First-principles data

MgBePb2P4 (I-4)
functional: PBEsol
elastic constant C33: 96.19 GPa
elastic constant C44: 39.64 GPa
Poisson's ratio (Hill average): 0.289
longitudinal speed of sound in a polycrystal: 4.435 km/s
transverse speed of sound in a polycrystal: 2.416 km/s
elastic Debye temperature: 281.4 K

lithium radium antimonide Li4RaSb2 (No. 166), -1% equibiaxial strain in (0001)
functional: r2SCAN
energy relative to the unstrained cell: 1.302 meV/atom
mean in-plane stress, positive in tension: -0.823 GPa

ThNBr (P4/nmm)
functional: PET-OMat-S (machine-learned potential)
remark: doubtful: it relaxed to a cell whose proportions differ from the given one's by over 8%; without LO-TO splitting
top optical phonon: 578 cm⁻¹

lithium calcium bromide LiCaBr3 (No. 161)
functional: r2SCAN
volume: 28.0 Å³ per atom

Ba2Pd2Si3Ge3 (No. 5)
functional: r2SCAN
energy of formation: -0.53 eV per atom

In2SiO (No. 122)
functional: r2SCAN
remark: without LO-TO splitting
top optical phonon: 363 cm⁻¹

intermetallic Zn2RuGa3 (No. 166)
functional: PET-OMat-S (machine-learned potential)
bulk modulus: 92 GPa

HfZrSnSe6 (P312)
functional: r2SCAN+D3(BJ)
volume: 26.0 Å³ per atom

intermetallic TaRuNiCu (No. 47), using the TaRuPtCu cell parameters
functional: LDA (VWN)
remark: doubtful
mean Fermi velocity: 3.448 10⁵ m/s

intermetallic Y3AgGa2 (No. 123)
functional: PBEsol
energy of formation: -0.54 eV per atom

SrPbAlTaO6 (F-43m)
functional: r2SCAN
hole mass (harmonic mean over directions): 0.972 m_e

Ga4P3As (P3m1), -1% biaxial strain in the (11-20) plane
functional: HISS
calculated band gap: 2.01 eV
experimental value: GaP0.75As0.25 (alloy, F-43m): band gap = 2.12 eV (300 K, indirect, single-crystal epitaxial film, optical measurement)

TiF (R-3m), -1% biaxial strain in the (0001) plane
functional: LDA
density of states within about 0.2 eV of the Fermi level: 0.330 states/eV per atom
mean Fermi velocity: 1.837 10⁵ m/s

scandium oxide ScO2 (No. 12), +3% uniaxial strain parallel to [100]
functional: r2SCAN0
calculated band gap: 6.32 eV

HfV2Ga4 (I4/mmm)
functional: PBEsol
density of states within about 0.2 eV of the Fermi level: 0.356 states/eV per atom

WAlSe3S (No. 38)
functional: r2SCAN
volume: 21.8 Å³ per atom